Simulation summary

According to r2SCAN, Fe2CuGe2 (100) (No. 51) (FeGe2 termination above FeCu and, on the other side, FeCu termination above FeGe2) has a mean surface energy γ of 1.57 J m⁻² and a tensile surface stress averaged over both faces and all in-plane directions of 0.3 N/m. At the r2SCAN level, Ca2ScRh4As3 (001) (No. 115) (As termination above 2 Rh and, on the other side, Ca termination above Rh) shows a mean surface energy γ of 1.27 J m⁻² and a tensile surface stress averaged over both faces and all in-plane directions of 0.7 N/m. According to r2SCAN, Sr4PtZr3O12 (010) (No. 2) (O termination above O and SrO and, on the other side, O termination above O and Sr2PtZrO2) has a mean surface energy γ of 1.46 J m⁻², an occupied surface-state level above the bulk VBM of 0.36 eV, an empty surface state depth below E_C of 0.91 eV and a tensile surface stress averaged over both faces and all in-plane directions of 0.8 N/m. At the r2SCAN level, the (010) surface of Ca2Rh5B4 (Fmmm) (ending in Ca2Rh over 2 B and, on the other side, ending in 2 B over 4 Rh) shows a mean surface energy γ of 1.74 J m⁻² and a tensile surface stress averaged over both faces and all in-plane directions of 0.0 N/m. According to r2SCAN, the (001) surface of Ba4AgZn3 (Pmm2) (ending in Ba over Zn and Ag and, on the other side, ending in Ba over Zn, Zn, Ba, Ba and Ag) has a mean surface energy γ of 0.31 J m⁻² and a tensile surface stress averaged over both faces and all in-plane directions of 0.5 N/m. According to r2SCAN, Ge5Se6 (131) (No. 12) (Ge3Se3 (out of Ge5Se6) termination above Ge5Se6 and, on the other side, Ge2Se3 (out of Ge5Se6) termination above Ge5Se6) has a mean surface energy γ of 0.099 J m⁻² and a tensile surface stress averaged over both faces and all in-plane directions of -0.5 N/m. At the r2SCAN+rVV10 level, Al2SbAs (101) (No. 122) (a half layer of Al termination above As and, on the other side, a half layer of Al termination above Sb) shows a mean surface energy γ of 1.18 J m⁻², an occupied surface-state level above the bulk VBM of 0.90 eV, an empty surface state depth below E_C of 0.43 eV and a tensile surface stress averaged over both faces and all in-plane directions of 1.1 N/m. According to r2SCAN+rVV10, Ba3YMnS6 (10-11) (No. 167) (S termination above Mn and, on the other side, S termination above Ba) has a mean surface energy γ of 0.81 J m⁻² and a tensile surface stress averaged over both faces and all in-plane directions of 0.4 N/m.